First-principles data

monoclinic ZrO2 (P21/c), Hf on Zr's site | DD-RSH-CAM (remark: this charge state isn't settled) | shortest Hf–O bond length, q = +2: 2.05 Å | off-center displacement of Hf (charge state +2): 0.23 Å | shortest Hf–O bond length, q = 0: 2.05 Å | off-center displacement of Hf (charge state 0): 0.00 Å